Q: What does HSE06 on r2SCAN geometries give for an In atom (bonded to 5 O; to 6 O without the defect; 2.87 Å from the defect) at an O vacancy (charge +2; the missing O was bonded to 3 In and 1 Ga; nearest metals In at 2.2 Å, Ga at 2.2 Å, In at 2.4 Å, In at 2.9 Å and Zn at 3.5 Å) in amorphous InGaZnO₄ (remark: such values missed their lab check, which had only other elements; a learned potential made the glass)?
A: The quadrupole coupling C_Q of ¹¹⁵In is 223 MHz.